the aqueous cleavage of the Si-O bond of Si(CH(CH3)2)(OH)2-OSiH3 (a cluster model of a low-k film or a silane's monolayer) by HF with H3O⁺, 3 further explicit waters, etchant at 1 mol/L, its parts already together, a second alternative to the lowest path found, associative path; PBE0-D3(BJ)/SMD//B3LYP-D4 (remark: this method missed its lab check; a structure keeps a stray imaginary mode); Gibbs energy barrier at 25 °C (largest rise from the reactants or any minimum reached first): 81.3 kJ/mol
reaction SiH(OH)₂-SiH₃ + HF (Si-Si cleavage, aqueous, Si cluster model), microsolvated by 3 extra waters, 1 mol/L etchant, associative route, not the most favorable path found; LC-ωPBE-D3(BJ)/SMD//B3LYP-D4 (remark: this method missed its lab check); Gibbs energy barrier at 25 °C (largest rise from the reactants or any minimum reached first): 94.3 kJ/mol
aqueous cleavage of the Si-O bond of SiF3-OB(OH)3⁻ (a cluster model of borosilicate glass) by water (helped by H3PO4), 3 added explicit waters, c(etchant) = 1 mol/L, along the associative path; ωB97M-V/SMD//B3LYP-D4 (remark: this method missed its lab check); Gibbs energy barrier at 25 °C (largest rise from the reactants or any minimum reached first): 26.7 kJ/mol; log10 of the Eyring rate per bond in s⁻¹ (25 °C, 1 mol/L of etchant): 8.1
H₃O⁺-assisted HF attack on SiH₂(OSiH₃)–OSiH₃ (molecular model of hydrogen silsesquioxane) in water with cleavage of the Si–O bond, 3 more waters included explicitly, 1 mol dm⁻³ etchant with its components already associated, proceeds associatively; ωB97M-V/C-PCM//B3LYP-D4 (remark: this method missed its lab check); Gibbs energy barrier at 25 °C (largest rise from the reactants or any minimum reached first): 75.1 kJ/mol; log10 of the Eyring rate per bond in s⁻¹ (25 °C, 1 mol/L of preassociated etchant): -0.4